formula & symmetry & case & functional & remark & result \\
\hline
deprotonation of aqueous [Ru(NH3)4(H2O)2]³⁺ to give [Ru(NH3)4(OH)(H2O)]²⁺ and H⁺ & - & - & ωB97M-V/SMD//B3LYP-D4 with 12 explicit outer waters & this method missed its lab check; the method's mean absolute error on like measurements is 1.6 log units & dissociation constant (pKa, 25 °C) 3.1; Δ_rG° at 25 °C 17.7 kJ/mol \\
organosilicate glass (SiCOH) with one methyl group to each Si (modelled as Si22C22O33H66) & - & reaction Si-O + HF → Si-F + H-O of one molecule with one Si-O bond, at one 1.63 Å bond picked as typical, with the attacked Si bonded to 3 O and 1 C, and the leaving O to 2 Si at an angle of 133° to the bond & PBE0-D3(BJ) on r2SCAN+rVV10 geometries & the glass is a bond-switching model & computed band gap E_g at Γ of the pristine host (no molecule present) 7.60 eV; computed zone-center band gap of the supercell with the intact molecule next to the reaction site 7.67 eV; computed band gap E_g at Γ for the transition structure 7.65 eV; computed product-state energy gap of the cell at the Gamma point 7.59 eV \\
antipolar orthorhombic (Pbca) ZrO2 with Nb on 12.5% of the cation sites and N on 6.25% of the anion sites & - & stress-free, one quasi-random Zr28Nb4O60N4 cell & HSE06 on r2SCAN+rVV10 geometries & not checked against measurements & energy relative to the polar o-phase (Pca2_1) 2.6 meV per formula unit \\
interstitial H near the interface of amorphous Al2O3 on amorphous InGaZn4O7 & - & 4.0 Å into the amorphous Al2O3 from interface 1, bonded to 1 O at charge +1, bonded to 2 Al at charge -1 & HISS & one site in one model; one charge is only metastable; the same calculation in HSE06 missed its lab check & (+1/-1) charge transition level above the VBM of amorphous InGaZn4O7 4.35 eV \\
cobalt monosilicide & P213 & freestanding 1.75-nm-thick (100)-oriented thin film, thickness 32 atomic layers, two mixed Co/Si surfaces, each cut 0.87 Å above the underlying Co/Si layer & r2SCAN meta-GGA & magnetic here, unlike the bulk, perhaps spuriously; functionals differ widely on its moments & g(E_F), electronic density of states per atom at the Fermi level 0.266 states/(eV atom) \\
C11b tungsten silicide & - & - & LAK & not checked against measurements & (ρ₀λ)_a, constant mean free path 56.5 ×10⁻¹⁶ Ω m²; ρλ along the c axis at constant λ 48.9 ×10⁻¹⁶ Ω m²; direction-averaged ρ₀λ product (constant mean free path approximation) 53.7 ×10⁻¹⁶ Ω m² \\
hydroxylated monoclinic HfO2(-111) with terminal and bridging OH densities of 2.3 and 2.3 nm⁻² respectively & - & band of the bend of OH bonded to two Hf (the 2nd highest in wavenumber of 3 such; one mode per cell) at the reacting site after the step OH* + EtSH → SEt* + H2O, cell area 1.3 nm² & DFT (PBEsol) & not checked against measurements; the product may have lower forms; rough, from few k-points & in-plane infrared intensity I_x + I_y per cell 140 km/mol \\
bixbyite indium sesquioxide & Ia-3 & C substitutional on In (C_In), In site with C2 symmetry, charge state +1, C relaxed off-site, resembling a vacancy-interstitial pair, free-carrier scattering neglected & HSE06 (partly with r2SCAN force constants) + T-matrix and Boltzmann transport & the same calculation in r2SCAN missed its lab check on dopants that give free carriers; the defect's scattering is probably a little low; rough, as an atom is too loosely held to be harmonic & critical defect density n_c for a 10% loss of lattice thermal conductivity (LTC) at room temperature 1.7e+19 cm^-3; critical defect density n_c for a 50% loss of lattice thermal conductivity (LTC) at room temperature 3e+20 cm^-3 \\
gas-phase reaction CdH2 → Cd + H2 & - & - & PBE0-D3(BJ) & not checked against measurements & 298 K reaction enthalpy -46.7 kJ/mol; entropy of reaction, ΔS_rxn (T = 298 K, P = 1 bar) 89 J/(mol K) \\
interstitially incorporated Cu in amorphous MgSiO3 & - & charge q = -1, E_F − E_VBM = E_g/2, mean of the per-cell minimum-energy sites & r2SCAN meta-GGA & not checked against measurements; a learned potential made the glass & solution energy relative to bulk Cu 3.24 eV; insertion energy relative to an isolated Cu atom -0.66 eV \\
Si-doped antipolar orthorhombic Pbca ZrO2 with 6.25% of the cation sites occupied by Si & - & in-plane cell vectors of the polar phase's (111) plane scaled by +1% biaxial strain, own orientation of lowest energy, one special quasi-random Zr30Si2O64 cell & r2SCAN+rVV10 & not checked against measurements; the polar phase is strongly distorted & energy relative to the polar orthorhombic Pca2_1 film 38.8 meV per formula unit \\
bare Cu(100) & - & ordered monolayer of the phosphonic acid C4H11O3P (R-PO(OH)2 → RPO3H* + ½ H2, R = butyl) & optB88-vdW on rev-vdW-DF2 geometries & not checked against measurements; a small difference, which magnifies errors & reaction energy per additional molecule as coverage goes from 3.94 to 4.51 nm⁻² (negative if favourable) -2.9 eV \\
isolated neutral Ar–La atom pair & - & lowest state found, head-on (180° c.m. scattering), c.m. energies & scalar-relativistic ωB97M-V & not checked against measurements & r_min(E = 1000 eV) 0.598 Å; r_min(E = 3000 eV) 0.4094 Å \\
HI adsorbed at the bare (110) facet of NiAl & - & coverage 1.08 per nm², reacted: split into I (on Al and Ni) and H (on Ni), 1 I-H bond opened & rev-vdW-DF2 & the same calculation in r2SCAN+rVV10 missed its lab check; other products may be lower & reaction energy for chemisorption from the gas, with reaction at the surface (negative = exothermic) -1.88 eV \\
Si(100)-2×1 saturated with one OH and one H per dimer (OH groups aligned on one side of the row) & - & band of the symmetric Si-O stretch of O bonded to two Si (mixed with the symmetric Si-C stretch of CH3 bonded to Si; motion of the slab's own bonds; one mode per cell) at the reacting site after the step O-H* + SiMe3(NMe2) → O-SiMe3* + HNMe2, cell area 1.2 nm² & DFT (PBEsol) & not checked against measurements; the product may have lower forms & I_IR per cell (E ⊥ surface) 0.3 km/mol \\
gas-phase reaction Mo2F10 → 2 MoF5 & - & - & r2SCAN-D4//PBE0-D3(BJ) & not checked against measurements; a ground state's spin is unsure & heat of dissociation at 298 K 115.9 kJ/mol \\
aqueous conversion of [MoF(OH)3(H2O)2] (distorted octahedral, triplet) to [MoF(OH)3(H2O)] (trigonal bipyramidal, triplet) & - & any H2O consumed or released counted as liquid water & PBE0-D3(BJ)/SMD//B3LYP-D4 with no outer waters & not checked against measurements & standard ΔG at 25 °C -11.3 kJ/mol \\
CH4(ads) → CH3(ads) + H(ads) on CoAl(110) with mixed Al/Co termination & - & - & harmonic transition-state theory on optB88-vdW//rev-vdW-DF2 & the same calculation in rev-vdW-DF2 missed its lab check on barriers & log10 of the rate constant of the forward reaction in s⁻¹ at 200 °C 4.3; log10 of the rate constant of the forward reaction in s⁻¹ at 300 °C 5.4; log10 of the rate constant of the forward reaction in s⁻¹ at 400 °C 6.2; log10 of the backward rate constant in site⁻¹ s⁻¹ at 300 °C and unit coverages 4.6; log10 of the fraction of gas-phase collisions with the surface that lead to reaction at 300 °C -5.9 \\
deposition of IrSi(s) from IrF6(g) and 5/2 SiH3Cl(g), releasing 3/2 SiF4(g), 5/2 H2(g) and 5/2 HCl(g) & - & - & r2SCAN+rVV10//rev-vdW-DF2 & this method missed its lab check, putting depositions too far uphill & reaction energy (electronic) -13.85 eV; reaction Gibbs energy at 200 °C with all gaseous species at partial pressures of 1 bar -15.48 eV; reaction Gibbs energy at 300 °C with all gaseous species at partial pressures of 1 bar -15.80 eV; reaction Gibbs energy at 400 °C with all gaseous species at partial pressures of 1 bar -16.12 eV \\
amorphous InGaZnO_x (In/Ga/Zn molar ratio 1/3/2) & - & O atom (bonded to 1 Ga and 2 Zn at 1.85 to 1.95 Å), quenched structure 1, no defects & r2SCAN meta-GGA & such values missed their lab check; a learned potential made the glass & NQCC C_Q for ¹⁷O 4.37 MHz; EFG asymmetry parameter η 0.78 \\
gaseous IrCp(CO)(NMe3) & - & name: carbonyl(cyclopentadienyl)(trimethylamine)iridium & r2SCAN-D4//ωB97X-D3(BJ) & not checked against measurements & IE_v 6.00 eV; adiabatic ionisation energy 5.88 eV; EA (adiabatic, anion made up of loosely associated fragments) 0.30 eV; anion VDE (anion is a weakly bound complex of fragments) 1.83 eV \\
single Ta-for-Ti substitution 1.0 Å under the terminating Si plane of C54 TiSi2(111) & - & a < b < c setting & RPBE on rescaled rev-vdW-DF2 geometries & the same calculation in rev-vdW-DF2 missed its lab check on pure metals; the clean surface is partly reconstructed & formation energy of substitutional Ta on the Ti site (referenced to the elemental solids) 0.41 eV; solute segregation energy (zero at the corresponding site 4.7 Å deep, negative where this site is more stable) 0.17 eV \\
substitutional Te on the Mo site in freestanding 2H-MoTe2 monolayer & - & - & rev-vdW-DF2 & such values missed their lab check & acceptor ionization energy (0/-1) 0.65 eV; (0/-1) thermodynamic transition level below the conduction band edge 0.45 eV; CTL (0/-1) w.r.t. vacuum -4.43 eV; (-1/-2) thermodynamic transition level above the valence band edge 1.46 eV; (-1/-2) thermodynamic transition level below the conduction band edge -0.35 eV; CTL (-1/-2) w.r.t. vacuum -3.62 eV \\
gaseous InH3(PMe3)⁺ & - & doublet, in loosely held pieces, cation of: trihydrido(trimethylphosphine)indium & ωB97X-D3(BJ) & - & In Hirshfeld charge 0.44 e; spin population (Hirshfeld) of the indium atom 0.71 \\